- Pd5AgP (No. 123): r2SCAN + SOC (remark: not checked against measurements) G/A (ballistic) across (001) 0.571 ×10¹⁵ S/m², G/A (ballistic) across (100) 0.546 ×10¹⁵ S/m², G/A (ballistic) across (110) 0.581 ×10¹⁵ S/m², G/A (ballistic) across (101) 0.564 ×10¹⁵ S/m², G/A (ballistic) across (111) 0.574 ×10¹⁵ S/m², mean ballistic G/A, averaged over all planes 0.567 ×10¹⁵ S/m²
- ZrCoP (No. 62), crystal structure from r2SCAN, cell edges b, a, c in order of increasing length: HSE (remark: its Fermi surface is small, so slight doping could change this greatly) G/A (ballistic) across (001) 0.0423 ×10¹⁵ S/m², G/A (ballistic) across (100) 0.0371 ×10¹⁵ S/m², G/A (ballistic) across (010) 0.0617 ×10¹⁵ S/m², G/A (ballistic) across (110) 0.0574 ×10¹⁵ S/m², G/A (ballistic) across (101) 0.0420 ×10¹⁵ S/m², G/A (ballistic) across (011) 0.0584 ×10¹⁵ S/m²
- HfBi2 (No. 58), r²SCAN meta-GGA geometry, axes labelled b, a, c from longest to shortest: r2SCAN + SOC (remark: without dispersion, so weakly bound layers or chains may lie too far apart) G/A (ballistic) across (111) 0.0923 ×10¹⁵ S/m²
- LuRu (Pm-3m), r2SCAN structure: r2SCAN + SOC G/A (ballistic) across (001) 0.985 ×10¹⁵ S/m², G/A (ballistic) across (110) 1.09 ×10¹⁵ S/m², G/A (ballistic) across (111) 1.11 ×10¹⁵ S/m²